AgCuSnTe3 [P21/m], (001) surface by r²SCAN+rVV10 → vacuum work function 4.59 eV
Pd3RuO8 [R-3m], (10-11) surface by r²SCAN → vacuum work function 5.22 eV
NiGe$_{2}$(211) surface [Fm-3m], NSP calculation by r²SCAN → vacuum work function 4.68 eV
β-Ta$_{2}$N(10-10) surface by r²SCAN → vacuum work function 3.42 eV
TiWO$_{4}$(11-1) surface [P2$_{1}$/c] by r²SCAN+rVV10 → vacuum work function 4.37 eV
Ti3Si2N6 [P-3m1], (0001) surface by r²SCAN → vacuum work function 5.10 eV
TbReCo(011) surface [Cmcm] by r²SCAN → vacuum work function 3.32 eV
Y$_{2}$NbC$_{2}$(10-14) surface [P-3m1] by r²SCAN+rVV10 → vacuum work function 3.45 eV